Within transition-state theory on rev-vdW-DF2//r2SCAN+rVV10, the reaction Ru(tmm)(CO)3 → Ru(tmm)(CO)2* + CO (Ru(tmm)(CO)3 = tricarbonyl(trimethylenemethane)ruthenium) at a full inhibitor layer of butanethiol (bound by BuSH → C4H9S* + H*; 0.8 per nm²) on clean amorphous HfO2 (in-plane cell area 1.19 nm², pressure of the gas 10 Pa) (remark: not checked against measurements; from a constrained structure, not a true saddle; one patch of a glass that a learned potential made; with estimated vibrations) is found to have a log10 of the net rate per site in s⁻¹, ignoring competing reactions (150 °C) of -14.8, a log10 of the net rate per site in s⁻¹, ignoring competing reactions (250 °C) of -12.2 and a log10 of the net rate per site in s⁻¹, ignoring competing reactions (350 °C) of -10.3.

Within transition-state theory on r2SCAN+rVV10, the reaction C-H* + RuO4 → C-(RuO4·H)* on OCH3-terminated α-cristobalite SiO2(101) (4.9 OCH3/nm²) (in-plane cell area 1.63 nm², pressure of the gas 10 Pa) (remark: this method missed its lab check on sticking probabilities) is found to have a log10 of the net rate per site in s⁻¹, ignoring competing reactions (150 °C) of -5.0, a log10 of the net rate per site in s⁻¹, ignoring competing reactions (250 °C) of -4.1, a log10 of the net rate per site in s⁻¹, ignoring competing reactions (350 °C) of -3.5 and a log10 of the net rate per site in s⁻¹, ignoring competing reactions (450 °C) of -3.1.